Calculated properties

crystal & space group & case & method & remark & result \\
\hline
vacancy-ordered double perovskite Rb2SnBr6 & Fm-3m & neutral Sn vacancy, 36-atom cell & HSE06 & doubtful: the cell's symmetry or starting geometry may have kept it from a lower structure & calculated largest eigenvalue gap in the neighborhood of the Fermi level 1.129 eV; calculated energy separation between the highest filled and lowest empty states 0.563 eV; net μ$_{spin}$ per cell 4 Bohr magnetons; largest single-site spin moment (m$_{max}$) 0.469 Bohr magnetons \\
GeSi2N4 & I-42d & neutral H interstitial, 28-atom cell, from the pure elements & PBE+D3(BJ) & doubtful: it includes the strain energy of another functional's geometry & ΔE$_f$ 2.13 eV \\
hexagonal Y$_2$Sc$_2$Si$_3$ & P$\bar{6}$m2, no. 187 & (11$\bar{2}$0) facet, slab thickness = 4.7 Å & r2SCAN & - & IP 3.53 eV \\
monoclinic CsBSe$_3$ & P2$_1$/c, no. 14 & - & PBE & - & calculated E$_{gap}$ 1.66 eV \\
monoclinic Sn$_2$HfGeN$_4$ & Cm, no. 8 & - & MACE-MPA-0 (machine-learned potential) & - & ΔE$_f$ -0.32 eV atom⁻¹ \\
Ga2SeS & - & neutral S-on-Se antisite in a sheet, 36-atom cell & r2SCAN+D3(BJ) & doubtful & IP 6.16 eV \\
monoclinic Pt$_2$Pd$_2$GeSi & Cm, no. 8 & antimony at the silicon position (next to 4 Pd and 4 Pt), substituted fraction x = 1/6 & MACE-MPA-0 (machine-learned potential) & doubtful & substitution energy E$_{sub}$ 1.57 eV \\
B1 HfN & - & (001) facet, slab thickness = 9.0 Å & LDA (VWN) & doubtful: it includes the strain energy of another functional's geometry & surface energy per unit area 1.95 J/m2 \\
rhombohedral La$_2$FeAlO$_6$ & R$\bar{3}$, no. 148 & - & PBE & not the ground state & lattice parameter a 5.537 angstrom; cell parameter along the c axis 13.37 angstrom \\
orthorhombic Sn$_2$S$_3$Se & Ima2, no. 46 & arsenic at the selenium position, substituted fraction x = 1/4 & HSE06 & - & net μ$_{spin}$ per cell 0.999 Bohr magnetons; largest single-site spin moment (m$_{max}$) 0.271 Bohr magnetons \\
PbS & - & (001) film, about 15 Å thick, with Cd for the outermost Pb & PBEsol+U & - & vacuum work function 4.93 eV \\
Al$_2$InGaSe$_4$ & - & atomically thin sheet & HSE06 & - & calculated E$_{gap}$ 2.74 eV \\